Formula	Theory	Hirshfeld charge of Co in the first reactant [e]	Internuclear distance of the reacting Si–H bond in the second reactant [angstrom]	Si–H Mayer bond order in the second reactant (reacting bond)	Hirshfeld partial charge on the Si atom of the second reactant [e]
vapor-phase conversion of CoH(PF3)3 into CoH2(SiH3)(PF3)3 via SiH4 oxidative addition	ωB97X-D3(BJ)	-0.18	1.48	0.96	0.29